Simulation summary

Q: What does r2SCAN meta-GGA give for LaCoC in P42/mmc, no. 131?
A: The lattice constant a is 3.646 Å and the lattice constant c is 7.746 Å.

Task: estimate the r2SCAN meta-GGA result for SnPb2Cd2S5 in Cm.
Answer: mean distance from Pb to its 6 nearest neighbours 2.949 Å and mean distance from Sn to its 6 nearest neighbours 2.927 Å

Task: estimate the r2SCAN+rVV10 result for V substituting for W (next to 1 S and 5 Se) in TaW3S3Se5 in P1 (1 in 6).
Answer: density of states within about 0.4 eV of the Fermi level 0.405 states/eV per atom

Q: What does DFT (PBEsol) give for In3PAs2 in Pm, no. 6?
A: The formation energy is -0.19 eV/atom.

Q: What does HSE06 hybrid DFT give for the SrAu6Ge (11-20) surface in R-3m, no. 166 (slab thickness = 6.9 Å) (remark: doubtful: it includes the strain energy of another functional's geometry)?
A: The surface energy is 0.67 J/m2.

Task: estimate the r2SCAN+SOC result for the BaCoF6 (11-20) surface in R-3m, no. 166 (slab thickness = 3.6 Å).
Answer: ionization potential 8.47 eV

Q: What does r2SCAN+SOC give for the TiPd2 (001) surface in I4/mmm, no. 139 (slab thickness = 12.9 Å)?
A: The work function is 4.61 eV.

Task: estimate the DFT (PBEsol) result for a neutral Fe-on-Si antisite in Nb5Fe4Si4 in I4/m (26-atom cell).
Answer: density of states within about 0.4 eV of the Fermi level 0.756 states/eV per atom, spin polarisation near the Fermi level -2.38 %, net spin moment of the cell 1.06 μB and largest spin moment on one atom 0.517 μB

Task: estimate the r2SCAN meta-GGA result for the LiFeSn2O6 (001) surface in C2/c, no. 15 (slab thickness = 5.5 Å) (remark: not the ground state).
Answer: surface energy 1.15 J/m2

Q: What does HSE06 hybrid DFT give for an Ir-on-Al substitution (site 3 of 3) in WAl5 in P6322, no. 182 (1 in every 30 substituted)?
A: The density of states within about 0.4 eV of the Fermi level is 0.194 states/eV per atom.

Q: What does r2SCAN+SOC give for Ti4ZnN3 in P63/mmc, no. 194?
A: The formation energy is -1.56 eV/atom.

Q: What does r2SCAN+SOC give for the SrZnSn2 (010) surface in P21/m, no. 11 (slab thickness = 11.3 Å) (remark: doubtful: it includes the strain energy of another functional's geometry)?
A: The surface energy is 0.60 J/m2.

Q: What does vdW-DF-cx give for a (110) thin film of RuPtP (thickness ≈ 8 Å, Au substituted for the outermost Pt)?
A: The density of states within about 0.2 eV of the Fermi level is 0.575 states/eV per atom.

Task: estimate the MACE-MPA-0 (machine-learned potential) result for RuZn4 in I4/m.
Answer: bulk modulus 95 GPa

Q: What does vdW-DF give for the SrCa2Ga2 (100) surface in I4/mmm, no. 139 (slab thickness = 9.7 Å)?
A: The density of states within about 0.2 eV of the Fermi level is 0.797 states/eV per atom.

Q: What does MS0 give for the PdAu2Al6 (001) surface in Immm, no. 71 (slab thickness = 6.3 Å) (remark: doubtful: it includes the strain energy of another functional's geometry)?
A: The surface energy is 1.34 J/m2.

Q: What does r2SCAN+rVV10 give for a Fe-on-Se substitution (site 1 of 2) in rhombohedral indium monoselenide (1 in every 14 substituted)?
A: The lattice constant a is 4.012 Å, the lattice constant c is 24.33 Å, the mean distance from the doped site to its 3 nearest neighbours is 2.824 Å and the change in volume per atom is -4.325 %.

Task: estimate the HSE06 hybrid DFT result for the neutral O interstitial in Sr5Ca2 in C2/m, no. 12 (Ca-rich environment, 28 atoms per supercell) (remark: doubtful: it includes the strain energy of another functional's geometry).
Answer: formation energy -5.24 eV

Task: estimate the vdW-DF3-opt2 result for the PtTe5 (100) surface in P2/m, no. 10 (slab thickness = 10.2 Å) (remark: doubtful: it includes the strain energy of another functional's geometry).
Answer: surface energy 0.41 J/m2

Q: What does HSE06 hybrid DFT give for the TiAu3Zn2 (110) surface in P4/mmm, no. 123 (slab thickness = 8.6 Å) (remark: doubtful)?
A: The spin polarisation near the Fermi level is -6.85 %.

Q: What does rev-vdW-DF2 give for a neutral Te vacancy defect in ZrSnS2Te2 in P-3m1, no. 164 (24 atoms per supercell)?
A: The density of states within about 0.4 eV of the Fermi level is 0.438 states/eV per atom.

Task: estimate the DFT-LDA result for a neutral Al antisite on the Sc site in ScAl2P3 in P-6m2, no. 187 (24-atom supercell, referenced to the pure elements) (remark: doubtful: it includes the strain energy of another functional's geometry).
Answer: formation energy 2.95 eV

Q: What does DFT (PBEsol) give for a Co-on-Ge substitution in Fe13Ge3 in Pm-3m, no. 221 (1 in every 6 substituted)?
A: The substitution energy is 0.62 eV.

Task: estimate the DFT (PBEsol) result for the (10-10) surface of MgRh2 in P63/mmc (8.8 Å film).
Answer: density of states within about 0.2 eV of the Fermi level 0.882 states/eV per atom

Q: What does r2SCAN-L give for the (010) surface of NaHgSe in C2/m (13.4 Å film)?
A: The electron affinity is 2.93 eV.

Task: estimate the PET-OMat-S (machine-learned potential) result for MnAgAl2 in P4/mmm.
Answer: bulk modulus 109 GPa

Experiment gives AgAlTe2 (chalcopyrite, I-42d) a band gap of 2.2 eV.
Q: What does HSE06 hybrid DFT give for AgAlTe2 in Pmn21?
A: The calculated smallest direct gap is 0.772 eV.

Q: What does MACE-MPA-0 (machine-learned potential) give for Ti4NbRu5 in P4/mmm, no. 123?
A: The bulk modulus is 222 GPa.

Q: What does PET-OMat-S (machine-learned potential) give for MgIn2As2 in P63/mmc, no. 194 (remark: without LO-TO splitting)?
A: The highest zone-center phonon is 208 cm-1.

Task: estimate the DFT (PBEsol) result for a neutral Te antisite on the Hg site in ordered Hg0.2Zn0.8S0.4Te0.6 in R3m, no. 160 (40 atoms per supercell) (remark: doubtful: the moment doesn't fit the electron count, so bands are partly filled on this k-mesh).
Answer: net spin moment of the cell 1.557 μB and largest spin moment on one atom 0.429 μB

Task: estimate the r2SCAN meta-GGA result for a neutral Co antisite on the Ir site in Sc4IrCo2 in R-3m, no. 166 (28-atom supercell, referenced to the pure elements).
Answer: formation energy 1.89 eV

Task: estimate the HISS result for the ordered Sr0.5Ca0.5AgAs (11-20) surface in P-3m1, no. 164 (slab thickness = 6.7 Å) (remark: doubtful: it includes the strain energy of another functional's geometry).
Answer: surface energy 0.90 J/m2